{"formula": "β-Si₃N₄(0001) surface with 6.0 NH₂/nm² and 6.0 NH/nm²", "case": "reaction N-H* + In(NMe2)3 → N-In(NMe2)2* + HNMe2 (first ligand exchange), 1.50 nm² cell", "xc": "r²SCAN+rVV10", "saddle-point distance R(H···N) of the bond formed in the reaction [angstrom]": 1.35, "saddle-point distance R(In···N) of the bond formed in the reaction [angstrom]": 2.23, "TS bond length of the scissile N-H bond [angstrom]": 1.29, "TS bond length of the scissile In-N bond [angstrom]": 2.23, "lower limit on νi of the TS imaginary mode [cm⁻¹]": 1257}
{"formula": "Si(100)-2×1 saturated with coadsorbed NH₂ and H (one pair per dimer, all NH₂ on one side of the row)", "case": "reaction N-H* + ZrCp(NMe2)3 → N-Zr(C5H5)(NMe2)2* + HNMe2 (first ligand exchange), 1.18 nm² cell", "xc": "r²SCAN+rVV10", "saddle-point distance R(H···N) of the bond formed in the reaction [angstrom]": 1.35, "saddle-point distance R(Zr···N) of the bond formed in the reaction [angstrom]": 2.43, "TS bond length of the scissile N-H bond [angstrom]": 1.25, "TS bond length of the scissile Zr-N bond [angstrom]": 2.32, "lower limit on νi of the TS imaginary mode [cm⁻¹]": 1085}